AlGa2InSb4(11-20) (space group #160) (4.4 Å film) was studied in GGA-PBEsol, where its surface energy equals 0.44 J/m².

Within rigid-ion Morse (force field), the (100) surface of ZrO2 (space group P42/nmc) (5.3 Å film) (remark: doubtful) is found to have a surface energy of 2.53 J/m². Experiment gives ZrO2 (tetragonal, P42/nmc) a mean surface energy of 0.9 J/m² (nanostructure, surface enthalpy, nanocrystalline samples, area from XRD crystallite size, oxide melt solution calorimetry).

AlIn2As2Sb(010) (space group #44) (8.6 Å film) was studied in GGA-PBEsol, where its surface energy equals 0.57 J/m².

Within GGA-PBEsol, NbMnSi2(001) (space group #4) (4.8 Å film) (remark: doubtful) is found to have a surface energy of 2.36 J/m².

Within GGA-PBE, the (100) surface of Pd2GaSb (space group Pmn21) (7.4 Å film) (remark: doubtful: it includes the strain energy of another functional's geometry) is found to have a surface energy of 0.90 J/m².

Within r2SCAN+D3(BJ)-ATM, the (11-20) surface of Zn5S3Se2 (space group R3m) (5.8 Å film) (remark: doubtful: it includes the strain energy of another functional's geometry) is found to have a surface energy of 0.61 J/m².

PtCoSi2(001) (space group #4) (9.6 Å film) was studied in GGA-PBE, where its surface energy equals 1.07 J/m².

Within optB86b-vdW, B-Ta2O5(001) (13.4 Å film) (remark: doubtful: it includes the strain energy of another functional's geometry) is found to have a surface energy of 1.90 J/m².

The (001) surface of rock-salt ScBi (space group Fm-3m) (11.9 Å film) was studied in BLYP, where its surface energy equals 0.32 J/m².

Nb2TaN3(010) (space group #38) (7.4 Å film) was studied in PET-OMat-S (machine-learned potential), where its surface energy equals 2.71 J/m².

Within r2SCAN+rVV10, Cu4Ni(001) (space group #12) (16.3 Å film) (remark: doubtful: it includes the strain energy of another functional's geometry) is found to have a surface energy of 2.08 J/m².

The (11-20) surface of NaNbO3 (space group R3c) (8.2 Å film) was studied in GGA-PBEsol, where its surface energy equals 1.03 J/m².

The (100) surface of Ni2B (space group I4/mcm) (5.0 Å film) was studied in GGA-PBEsol (remark: doubtful: it includes the strain energy of another functional's geometry), where its surface energy equals 3.04 J/m².

Within PW91, GaAs(110) (10.1 Å film) (remark: doubtful: it includes the strain energy of another functional's geometry) is found to have a surface energy of 0.61 J/m². In experiments on it, the surface energy is 0.86 J/m² (zinc-blende, (110) face).

TaAgO3(11-20) (space group #167) (11.0 Å film) was studied in MACE-MPA-0 (machine-learned potential), where its surface energy equals 0.61 J/m².

Hf3CN2(10-10) (space group #164) (11.2 Å film) was studied in GGA-PBEsol (remark: doubtful: it includes the strain energy of another functional's geometry), where its surface energy equals 3.02 J/m².

The (100) surface of β-GaAlO3 (space group C2/m) (11.8 Å film) was studied in MACE-MPA-0 (machine-learned potential), where its surface energy equals 0.63 J/m².

PbCdSTe(11-20) (space group #160) (8.4 Å film) was studied in LDA (remark: doubtful: it includes the strain energy of another functional's geometry), where its surface energy equals 0.38 J/m².

Within GGA-PBEsol, Ga2Sc2Mg(100) (space group #127) (10.8 Å film) is found to have a surface energy of 1.58 J/m².

Within rev-vdW-DF2, SnZnSb2(110) (space group #122) (6.7 Å film) (remark: doubtful: it includes the strain energy of another functional's geometry) is found to have a surface energy of 0.55 J/m².

The (110) surface of Cs2NaInCl6 (space group Fm-3m) (7.4 Å film) was studied in r²SCAN, where its surface energy equals 0.23 J/m².

The (010) surface of MnP-type NiSi (space group Pnma) (8.5 Å film) was studied in GGA-PBE, where its surface energy equals 1.84 J/m².

Within r²SCAN, θ-Al2O3(100) (5.8 Å film) is found to have a surface energy of 0.75 J/m². In experiments on Al2O3 (phase not stated), the mean surface energy is 0.905 J/m² (face).

Au(111) (16.5 Å film) was studied in EAM (force field), where its surface energy equals 1.20 J/m². As measured, Au (Fm-3m) has a mean surface energy of 1.4 J/m² (solid-vapor).